formula	space group	system	method	remark	result
Sr2Zn5Sn3	Cmm2	Ba substituting for Sr (next to 4 Sn and 12 Zn), 1 in 6	r2SCAN+SOC	doubtful: it includes the strain energy of another functional's geometry	substitution energy -0.1 eV
TiTaCo2 intermetallic	P4/mmm, #123	-	DFT (r2SCAN)	-	density of states within about 0.2 eV of the Fermi level 0.649 states/eV per atom; mean Fermi velocity 3.168 10⁵ m/s